First-principles data

Q: What does r2SCAN+SOC give for LiAgGa2Te4 in I-4?
A: The electron band mass is 0.15 m_e.